DFT results

[ωB97X-D3(BJ)] the gas-phase protolysis TaBr3F2 + HF → TaBr2F3 + HBr: distance between the newly bonded Ta and F atoms in the first product = 1.88 angstrom, Ta–F Mayer bond order in the first product (new bond) = 1.05, Ta Hirshfeld charge (first product) = 0.77 e, distance between the newly bonded H and Br atoms in the second product = 1.42 angstrom, Mayer's bond order for the new hydrogen-bromine bond in the second-listed product = 0.99